Task: estimate the G₀W₀@r2SCAN result for Ca3C3Br2 in Cmcm (start: r²SCAN).
Answer: least direct gap by G0W0 from r2SCAN 2.71 eV and excess of the least direct gap over the band gap by G0W0 from r2SCAN 0.07 eV

Q: What does G₀W₀@r2SCAN give for BaNiF6 in R-3m (start: r²SCAN)?
A: The least direct gap by G0W0 from r2SCAN is 5.10 eV and the excess of the least direct gap over the band gap by G0W0 from r2SCAN is 0.02 eV.

Task: estimate the G₀W₀@r2SCAN result for LiGeTe2 in P-1 (start: r²SCAN).
Answer: least direct gap by G0W0 from r2SCAN 1.58 eV and excess of the least direct gap over the band gap by G0W0 from r2SCAN 0.29 eV

Task: estimate the G₀W₀@r2SCAN result for La2HfO5 in Pnma (start: r²SCAN).
Answer: least direct gap by G0W0 from r2SCAN 6.15 eV and excess of the least direct gap over the band gap by G0W0 from r2SCAN 0.06 eV

Task: estimate the G₀W₀@r2SCAN result for Ag3NSeO3 in R3c (start: r²SCAN).
Answer: least direct gap by G0W0 from r2SCAN 2.25 eV and excess of the least direct gap over the band gap by G0W0 from r2SCAN 0.15 eV

Q: What does G₀W₀@r2SCAN give for Ca2Cu2HfS5 in C2/m (start: r²SCAN)?
A: The least direct gap by G0W0 from r2SCAN is 0.98 eV and the excess of the least direct gap over the band gap by G0W0 from r2SCAN is 0.15 eV.

Task: estimate the G₀W₀@r2SCAN result for Sr12Al14O33 in I-4 (start: r²SCAN).
Answer: least direct gap by G0W0 from r2SCAN 3.60 eV and excess of the least direct gap over the band gap by G0W0 from r2SCAN 0.00 eV

Task: estimate the G₀W₀@r2SCAN result for inverse spinel Zn2SnO4 in Imma (start: r²SCAN).
Answer: least direct gap by G0W0 from r2SCAN 3.30 eV and excess of the least direct gap over the band gap by G0W0 from r2SCAN 0.04 eV